Calculations on MgAl2O4 spinel (Fd-3m) with DFT (r2SCAN) yield a high-frequency dielectric constant of 2.90, a minimum optical phonon frequency at q = 0 of 266 cm⁻¹ and a wavenumber of the highest vibrational mode at the Brillouin zone center with TO–LO splitting of 855 cm⁻¹. In the lab, MgAl2O4 (Fd-3m) shows an electronic permittivity of 3 (from n squared).
With at 0 K, r2SCAN+rVV10, we obtain for Cs₃HgAsS (P6₃mc, #186) a largest component of the clamped Pockels tensor of 3.49 pm/V, a maximum clamped electro-optic figure of merit n³r of 30.6 pm/V and a constant-strain n³r normalised by the permittivity along the field for the most favourable direction of 3.50 pm/V.
Calculations on Cs₂LiYF₆ (Fm3̄m, #225) with DFT (r2SCAN) yield a high-frequency dielectric constant of 2.33, a frequency of the lowest-lying optical mode of 82 cm⁻¹ and a wavenumber of the highest vibrational mode at the Brillouin zone center with TO–LO splitting of 447 cm⁻¹.
With DFT (r2SCAN), we obtain for ScVGeH (I4/mmm) a total magnetic moment per atom of 0.0 Bohr magnetons per atom.